With r²SCAN, we obtain for Sn on Mo's site in Mo3Si (Pm-3n) (rich limits set by the pure elements or spontaneous vacancies, ignoring other compounds) (remark: not checked against measurements) a solution energy of Sn under Mo-rich conditions, relative to bulk Sn of 3.31 eV and a solution energy of Sn under Si-rich conditions, relative to bulk Sn of 2.87 eV.